First-principles data

With HSE06, we obtain for CrO (P42/mmc) (remark: not the ground state; doubtful; without LO-TO splitting) a top optical phonon of 662 cm-1.